Simulation summary

Compound; Space group; Functional; Remark; Magnetic moment [μB/atom]
Tm10S19; P42/n; r2SCAN+rVV10; 4f moments left out; 0.00
TmBiTe3; R3m; r2SCAN+U+rVV10; 4f moments left out; 0.00
YZnAsO; P4/nmm; HSE06 hybrid DFT; -; 0.00
In24V7AsO56; Fmm2; r2SCAN meta-GGA; -; 0.00
PbZn15Be16Se32; I-4; HSEsol; -; 0.00
Os2Zn2B; Cmcm; r2SCAN meta-GGA; the magnetic order is undecided; 0.00
FeCrO3; R-3; r2SCAN+U; -; 0.40
Ca2IrSi; R3m; r2SCAN meta-GGA; -; 0.00
Sn2Si2O7; P-1; r2SCAN meta-GGA; -; 0.00
Ni2Zn3Ge; Fd-3m; r2SCAN+rVV10; -; 0.00
YMgAg; P-62m; r2SCAN meta-GGA; -; 0.00
CoPdSi; Pnma; r2SCAN meta-GGA; -; 0.23
La12Y11InO24(O2)12; Cm; r2SCAN meta-GGA; -; 0.00
La2Ni5B4; C2/m; r2SCAN+rVV10; -; 0.00
Sr4Bi3; I-43d; r2SCAN+rVV10; -; 0.00
TaW2B4; Immm; DFT (PBEsol); -; 0.00
Sb14Te13S8; R-3; r2SCAN+rVV10; -; 0.00
BiMn2O6; P-31m; r2SCAN+rVV10; -; 0.58
Ni5Pd3; P4/mmm; r2SCAN meta-GGA; the magnetic order is undecided; 0.57
Cu2HgSiS4; Pmn21; r2SCAN meta-GGA; -; 0.00
K2ZnTe2; Ibam; HSE06+D3; -; 0.00
CdSnSbAs; Cc; HSE06+D3; -; 0.00
Pb15Zr16TaO48; P1; r2SCAN meta-GGA; -; 0.00
Na2CdSnS4; Pmn21; HSE06 hybrid DFT; -; 0.00